First-principles data

## tBuOH adsorbed on β-Si3N4(0001) with 6.0 NH2 and 6.0 NH per nm², molecular adsorption, coverage 0.67 nm⁻²
HSE06-D3//r²SCAN+rVV10 results
remark: not checked against measurements
binding energy to the surface (negative if bound): -0.58 eV

## Al(C2H5)2(acac)* on Al–Ni-terminated NiAl(110), acac: acetylacetonate
optB88-vdW//rev-vdW-DF2 results
remark: the same calculation in rev-vdW-DF2 missed its lab check
ΔE_ads (negative for stable adsorption): -1.14 eV
formation energy ΔEf with respect to solid aluminum and gaseous CH4, H2O and H2: 4.70 eV